PBEsol gives HfZnBi (I4/mmm) (on the lattice of TiZnBi) a density of states within about 0.2 eV of the Fermi energy of 0.412 states/eV per atom.
LAK predicts that In2GaAlSb4 (Pm) has a mean atomic volume of 34.1 Å³ per atom.
r²SCAN gives Zn3TeS2 (I2_12_12_1) (+3% biaxial strain in the (001) plane) a lattice parameter a of 4.121 Å, a length of lattice vector b of 6.925 Å, a c-axis length of 17.66 Å, a theoretical density of 5.113 g cm⁻³, a mean nearest-neighbor separation of 2.463 Å and a shortest bond length from Zn to its first coordination sphere of 2.408 Å.
AM05 predicts that full-Heusler YPd2Sn (at 7.5 GPa) has a density of states within about 0.2 eV of the Fermi energy of 0.498 states/eV per atom and an average electron speed at the Fermi level of 4.995 10⁵ m/s.